DFT results

With r2SCAN, we obtain for tetragonal Y$_{12}$Fe$_{2}$In$_{3}$ in I4/mmm, tetragonal a C$_{11}$ of 83.6 GPa, a C$_{12}$ of 28.2 GPa, a C$_{13}$ of 35.0 GPa, a C$_{33}$ of 85.8 GPa, a C$_{44}$ of 39.3 GPa and a C$_{66}$ of 34.0 GPa.

Calculations on trigonal RbLiOsCl$_{6}$ in P312, trigonal with r2SCAN+rVV10 yield a size of the spin moment per osmium atom with spin-orbit interaction included of 1.10 μ_B and a net spin magnetisation including spin-orbit coupling of 1.86 μB per formula unit.